Simulation summary

tetragonal SrTiO3 [I4/mcm], Os on Ti's site, charge 0, spin 1, about C1 symmetry, nucleus: O with 1 Ti at 1.89 Å, 1 Os at 2.00 Å and 3 Sr at 2.74 to 2.80 Å, 2.0 Å from the atom with the most spin by DD-PBE0 on HSE06 geometries (remark: some of the distortion may be the host's own) → isotropic ¹⁷O hyperfine coupling a 0.34 MHz, axial ¹⁷O hyperfine coupling b (A∥ = a + 2b) -2.49 MHz, quadrupole coupling eQVzz/h of ¹⁷O -3.51 MHz, net spin on the atom (in its Voronoi cell) 0.045 electrons
α-Al2O3 [R-3c], Mg on Al's site next to N on O's site, charge +3, spin 1/2, about C1 symmetry, nucleus: Al with 6 O at 1.84 to 1.97 Å, 2.73 Å from the atom with the most spin by HSE06 (remark: the isotropic part lacks core polarization) → principal ²⁷Al hyperfine value (smallest in size) 15.1 MHz, principal ²⁷Al hyperfine value (middle in size) 15.6 MHz, principal ²⁷Al hyperfine value (largest in size) 22.5 MHz
SiO<sub>2</sub>(101) (α-cristobalite, 4.9 single silanols/nm²), reaction O-SiHCl2* + OH → O-SiCl2* + H2O (hydrogen abstraction by a radical; following O-H* + SiHCl3 → O-SiHCl2* + HCl; the grafted Si is bonded to one O of the surface), 1.63 nm² cell by transition-state theory on HSE06-D3(BJ)//r2SCAN+rVV10 with a CCSD(T) cluster correction (remark: not checked against measurements; a higher saddle may lie on the way; depends by tenths of an eV on whether the radical is hydrogen-bonded; depends on whether the radical takes a hydrogen bond; the saddle covers only a later part of the step) → log10 of the rate of crossing the barrier in s⁻¹ (from the gas at 1 Torr, per free site, 100 °C) 5.1, log10 of the rate of crossing the barrier in s⁻¹ (from the gas at 1 Torr, per free site, 200 °C) 4.7, log10 of the rate of crossing the barrier in s⁻¹ (from the gas at 1 Torr, per free site, 300 °C) 4.5, log10 of the rate of crossing the barrier in s⁻¹ (from the gas at 1 Torr, per free site, 400 °C) 4.4, log10 of the rate constant of crossing the barrier in s⁻¹ (from the start of the path, 100 °C) -8.3, log10 of the rate constant of crossing the barrier in s⁻¹ (from the start of the path, 200 °C) -4.0
wurtzite-phase ZnO(0001) layer between two tantalum (110) contacts held at the same potential, 8 cation planes thick, bcc Ta strained to fit the film, single domain by LDA on r2SCAN+rVV10 geometries (remark: the same calculation in r2SCAN+rVV10 missed its lab check; an electrode reconstructed; an interface reacted; a band edge is near the Fermi level in r2SCAN+rVV10, so carriers may spill into the film; includes any change in the interface's bonding) → change in the electron barrier on polarization switching (pointing away from the electrode minus toward it) -0.51 eV
Sr-doped polar orthorhombic Hf<sub>0.5</sub>Zr<sub>0.5</sub>O<sub>2</sub> (Pca2₁) with Sr on 3.12% of cation sites and charge-compensating vacancies on 1.56% of O sites, (001) film at -1% biaxial strain, one quasi-random Zr16Hf15SrO63 cell, uniform polarization reversal through the tetragonal structure by LDA (remark: not checked against measurements) → switching barrier 48.7 meV per formula unit, energy of the reversed state relative to the start, with the dopants left in place 30.0 meV per formula unit, spontaneous polarization (half the charge switched along c) 52.8 μC/cm²
an O vacancy near the interface of Al2SiO5 on GaN(0001), 5.0 Å into the amorphous Al2SiO5 from interface 1, the Ga face, (0001), of GaN against Al2SiO5, at a site bonded to 2 Al + 1 Si by HSE06 (remark: one site in one model) → net spin moment (charge state 0) 0.00 μB, shortest distance across the vacancy, Si-Al (charge state 0) 2.40 Å
stibnite Sb<sub>2</sub>S<sub>3</sub> [Pnma], Y<sub>Sb</sub> defect, on the 4c site with 5 S neighbours at a mean 2.70 Å, with the pure elements as reservoirs by r2SCAN+rVV10 with HSE06 band edges (remark: a lower state may be missing; not checked against measurements) → formation energy with Fermi level in mid gap -4.96 eV, most stable charge with Fermi level in mid gap 0.00 e
reaction Al(N(CH3)2)* + H* → Al* + HN(CH3)2* on Al-terminated D023-ZrAl3(110) by optB88-vdW//rev-vdW-DF2 (remark: this method puts whole depositions too far uphill) → reaction energy (each species adsorbed separately) 0.13 eV
adsorbate-free monoclinic ZrO<sub>2</sub>(-111), band of the Mo-Cl stretch of Cl bonded to Mo (one mode per cell) at the reacting site after the step MoO2Cl2 → MoO2Cl* + Cl*, 1.3 nm² cell by r2SCAN+rVV10 (remark: not checked against measurements; the product may have lower forms) → infrared intensity (per cell, field normal to the surface) 30 km/mol
interstitial oxygen in amorphous indium zinc oxide (In:Zn = 5:1), at a site where it rests at charge 0 as a peroxide ion, with O bonded to Zn at 1.98 Å, Zn at 2.05 Å, In at 2.22 Å, and O bonded to Zn at 2.01 Å, In at 2.42 Å, In at 2.44 Å by r2SCAN (remark: a learned potential made the glass; not checked against measurements, and a related check on crystals missed; a single hole may be bound too weakly; one site in one model; includes a lasting rearrangement of the glass; a lower form of another sort isn't counted; the holes would rather be in the valence band) → transition level below conduction band (-1/-2) 0.92 eV, transition level above valence band (-1/-2) -0.05 eV
transition state for gas-phase ligand exchange between NbI<sub>5</sub> and TiCl<sub>4</sub> to give NbClI<sub>4</sub> and TiCl<sub>3</sub>I, singlet path, step 2 of 2 by ωB97X-D3(BJ) → Ti-I distance (bond that the reaction forms) 2.71 Å, Ti-I Mayer bond order (bond that the reaction forms) 0.78
α-PbO2-type TiO2 with 2 La for Ti and 1 W for Ti in 16 formula units, lowest arrangement found, stress-free by HSE06 on r2SCAN+rVV10 geometries (remark: the same calculation in r2SCAN+rVV10 missed its lab check; the rutile cell is partly reconstructed; the rutile cell can't hold a distortion that may lower it; the α-PbO2-type cell is partly reconstructed; these methods wrongly put other TiO2 phases below rutile; the α-PbO2-type cell's phonons weren't tested) → energy relative to the rutile phase -83.7 meV per formula unit